When a surface Zn atom (bonded to 4 O; 1.3 Å below the adsorbate-free surface's top heavy atom; one of 2 alike) beside intact adsorbed MeOH on hydroxylated wurtzite ZnO(0001) (5.6 bridging OH/nm²) (coverage = 0.92/nm2) is calculated with HSE06 ΔSCF on r²SCAN+rVV10 geometries (remark: the slab has an unscreened polarization field; the slab's own field lowers the top's lines by roughly 0.2 eV against the substrate's; its calibration, in a metal, may not carry over; a bond of the surface opens), the core-level Zn 2p3/2 binding energy (from the vacuum level of the adsorbate-free surface, calibrated to one measured line) is 1024.42 eV. When a surface Zn atom (bonded to 4 O; 1.6 Å below the adsorbate-free surface's top heavy atom) beside reacted Ta(NMe2)5 (split into C8H24N4Ta (on Ga and O) and C2H6N (on Ga)) on bare amorphous InGaZnO4 substrate (coverage = 0.86/nm2) is calculated with PBEsol ΔSCF on r²SCAN+rVV10 geometries (remark: its lab check passed, but had no case like this; one small patch, and a learned potential made the glass; its calibration, in a metal, may not carry over; other products may be lower), the core-level Zn 2p3/2 binding energy (from the vacuum level of the adsorbate-free surface, calibrated to one measured line) is 1026.90 eV.